Calculated properties

We ran r2SCAN on Cu$_4$NiZr (F-43m) and found that its modulus of rigidity (G) is 64.5 GPa and its modulus of elasticity in tension is 171 GPa. We ran r2SCAN+rVV10 on Gd2PBr2 (P-3m1) and found that its maximum on-site magnetic moment is 7.02 μ_B, its saturation magnetic polarisation J$_s$ is 0.00 T, its absolute spin polarisation at the Fermi level is 0.0 % and its lowest energy among non-FM spin configurations, referenced to FM is -10 meV per magnetic atom. We ran G0W0 with the Bethe-Salpeter equation (from r2SCAN) on antifluorite rubidium sulphide (Fm-3m) and found that its lowest direct exciton energy (G0W0+BSE) is 3.61 eV and its computed excitonic binding energy entering the optical bandgap is 0.63 eV. We ran PBEsol+DMFT at 600 K with a fixed double counting on roaldite (tetrairon nitride) (double counting: fixed, kelvin: 600) and found that its share of the density of states projected onto magnetic ions at the poorer gap edge in dynamical mean-field theory (0 if there is no gap or a wide band sets it) is 0.0 %.